Computed values

Within LAK on r2SCAN geometries, a Ga atom (bonded to 4 O; to 5 O without the defect; 2.65 Å from the defect) at an O vacancy (charge +2; the missing O was bonded to 3 Ga; nearest metals Ga at 2.1 Å, Ga at 2.3 Å, Ga at 2.7 Å, Ga at 2.7 Å and Ga at 3.8 Å) in indium gallium oxide (amorphous, 1 In per 5 Ga) (remark: such values missed their lab check; a learned potential made the glass) is found to have a gallium-71 quadrupolar coupling C_Q of 20.8 MHz. Within LAK on r2SCAN geometries, a Ga atom (bonded to 5 O; 3.92 Å from the defect) at an O vacancy (charge +2; the missing O was bonded to 1 Ga and 3 Zn; nearest metals Ga at 2.1 Å, Zn at 2.2 Å, Zn at 2.3 Å, Zn at 2.4 Å and Zn at 3.7 Å) in amorphous Ga-Zn oxide (Ga:Zn = 1:1) (remark: such values missed their lab check; a learned potential made the glass) is found to have a gallium-71 quadrupolar coupling C_Q of -20.3 MHz. Within LAK on r2SCAN geometries, a Ga atom (bonded to 4 O at 1.82 to 1.88 Å) (the lower in coupling of 2 such) in amorphous phase of In-Ga-Zn-O with 2:3:1 cation stoichiometry (melt-quench model no. 8, without defects) (remark: such values missed their lab check; a learned potential made the glass) is found to have a gallium-71 quadrupolar coupling C_Q of -15.5 MHz. Within r²SCAN, a Ga atom (bonded to 5 O; 3.14 Å from the defect) at interstitial H (charge -1; as H on metal; nearest metals Zn at 1.8 Å, In at 1.9 Å, Ga at 2.9 Å, Zn at 2.9 Å and In at 3.1 Å) in amorphous phase of In-Ga-Zn-O with 1:4:1 cation stoichiometry (remark: such values missed their lab check; a learned potential made the glass; usually not the lowest form at this charge) is found to have a gallium-71 quadrupolar coupling C_Q of 12.9 MHz and a quadrupolar asymmetry of 0.84.